Computed values

| formula | system | method | remark | QCC C_Q for In-115 [MHz] |
|---|---|---|---|---|
| amorphous InGaZnO4 | In atom (bonded to 6 O; 2.49 Å from the defect) at interstitial H (charge -1; as H on metal; nearest metals Ga at 1.6 Å, In at 2.5 Å, In at 2.8 Å, In at 3.1 Å and Ga at 3.2 Å) | HSE06 on r²SCAN geometries | such values missed their lab check, which had only other elements; a learned potential made the glass; usually not the lowest form at this charge | -217 |